Simulation summary

compound	space group	system	experiment	functional	remark	formation energy [eV per atom]
ScNi$_5$Al$_4$	P4/mmm	-	-	HSE06	doubtful: it includes the strain energy of another functional's geometry	-0.67
Cd$_5$ZnS$_4$Se$_2$	Pmm2	-	-	PBEsol	-	-0.61
In$_4$Ga$_4$As$_5$Sb$_3$	Amm2	-	-	r2SCAN+rVV10	-	-0.28
HfZr$_2$NbS$_8$	C2/m	2D sheet, 1-layer slab	-	MS1	doubtful: it includes the strain energy of another functional's geometry	-1.45
HfNbAg	P4/nmm	-	-	MACE-MPA-0 (machine-learned potential)	-	-0.09
TaNbAgS$_4$	P3m1	2D sheet, 1-layer slab	-	rVV10	-	-0.94
Ag$_2$AlBO$_4$	I-4	-	-	r2SCAN	-	-1.86
Rb2InBiBr4Cl2	P1	-	-	r2SCAN	-	-1.47
Y$_6$CSe$_5$	C2/m	-	-	r2SCAN+SOC	doubtful: it includes the strain energy of another functional's geometry	-1.88
Nb2VO6	C2/m	-	-	r2SCAN	-	-2.80
InCuSnS$_3$	Ama2	-	-	MACE-MPA-0 (machine-learned potential)	-	-0.36
TaV$_2$W$_3$	P4/mmm	-	-	PBEsol	-	-0.06
LiSrAs	Pnma	-	-	PBEsol+D3	doubtful: it includes the strain energy of another functional's geometry	-1.19
V$_8$Al$_3$Ga	Immm	-	-	PBEsol	-	-0.19
1T-PdSe$_2$	-	-	-	BEEF-vdW	doubtful: it includes the strain energy of another functional's geometry	-0.20
SrRhAuGa$_2$	P4/nmm	-	-	PET-MAD-S 1.6 (machine-learned potential)	-	-0.72
BaIrNiCu	R3m	-	-	MACE-MPA-0 (machine-learned potential)	-	-0.09
CaZrAs$_2$O$_8$	C2/m	-	-	PBEsol	-	-2.22
Ti$_6$Pt$_7$Al$_{16}$	Fm-3m	-	-	TM	-	-0.77
Hf2MnIr	P4/mmm	-	-	BEEF-vdW	doubtful: it includes the strain energy of another functional's geometry	-0.65
Ta$_7$Se$_{12}$	C2/m	2D sheet, 1-layer slab	-	HSE06+D3(BJ)	doubtful: it includes the strain energy of another functional's geometry	-0.84
MnPdPt$_3$Zn$_3$	Pmmm	-	-	r2SCAN	-	-0.64
Ga2GeO5	Pnnm	-	-	PBEsol+D3	doubtful: it includes the strain energy of another functional's geometry	-1.82
Cd$_2$HgTe$_3$	Imm2	-	-	PBEsol	-	-0.30
Cd5SSeTe3	Cm	-	-	HSE06	-	-0.65
Sc$_5$AuCu$_4$	P4/mmm	-	-	PBEsol	-	-0.38
CuAgIn$_4$As$_2$Te$_4$	C222	-	-	PBEsol+D3	doubtful: it includes the strain energy of another functional's geometry	-0.19
AsO$_2$	Pnma	-	As2O4 (phase not stated): formation enthalpy = -176 kcal/mol (298 K)	SevenNet-0+D3(BJ) (machine-learned potential)	-	-1.18
U$_3$FePt$_2$Ga$_3$	P-6	-	-	LDA	-	-0.44
Pd$_4$Hg$_3$	Immm	-	-	SevenNet-l3i5 (machine-learned potential)	-	-0.16
ScHf$_2$NiCu$_2$Al$_3$	Amm2	-	-	r2SCAN	-	-0.54
anti-Ruddlesden-Popper Na$_4$OI$_2$	-	-	-	MS-PBEl	doubtful: it includes the strain energy of another functional's geometry	-1.31